compound & system & method & remark & quadrupole coupling C_Q of ¹⁷O [MHz] \\
\hline
a-InGaZnO4 (cooling rate 3 K/ps) & O atom (bonded to 1 In and 3 Zn; to 2 In and 1 Zn without the defect; 2.15 Å from the defect) at an O vacancy holding one H (charge -1; as H on metal; the missing O was bonded to 2 In and 1 Zn; nearest metals Zn at 1.4 Å, Ga at 1.5 Å, In at 2.4 Å, Zn at 2.9 Å and Zn at 3.5 Å) & LAK on r²SCAN geometries & such values missed their lab check; a learned potential made the glass; metals trap two of the electrons, and in HSE06 such forms are almost never as stable as charge +1 & -4.82 \\